{"formula": "orthorhombic IrRu", "sg": "Pmma", "xc": "PBEsol+DMFT", "largest lasting moment of a d shell in the paramagnet [μB]": 0.099, "largest instantaneous moment of a d shell [μB]": 1.578, "mass enhancement of the quasiparticles": 1.108}